DFT results

Q: What does HSE06 on r²SCAN+rVV10 geometries give for Hf0.5Zr0.5O2:Y (Pca2₁, 12.5% cation-site substitution, 3.12% of O sites vacant for charge balance) ((001) epitaxial film, biaxial strain of +2%, alloy modelled by one Hf14Zr14Y4O62 SQS, spatially uniform switching via a tetragonal structure) (remark: not checked against measurements; the tetragonal structure is distorted; the reversed state isn't stable)?
A: The barrier to reach the tetragonal phase is 22.0 meV per formula unit.

Q: What does r²SCAN+rVV10 give for ZrO2:Ga (Pca2₁, 6.25% cation-site substitution, 1.56% of O sites vacant for charge balance) ((111) epitaxial film, biaxial strain of 0%, alloy modelled by one Zr30Ga2O63 SQS, spatially uniform switching via a tetragonal structure) (remark: not checked against measurements; the reversed state isn't stable)?
A: The barrier to reach the tetragonal phase is 10.2 meV per formula unit.

Q: What does r²SCAN+rVV10 give for ZrO2:Ca (Pca2₁, 6.25% cation-site substitution, 3.12% of O sites vacant for charge balance) ((001) epitaxial film, biaxial strain of 0%, alloy modelled by one Zr30Ca2O62 SQS, spatially uniform switching via a tetragonal structure) (remark: not checked against measurements; the polar phase is strongly distorted; the reversed state isn't stable)?
A: The barrier to reach the tetragonal phase is 5.9 meV per formula unit.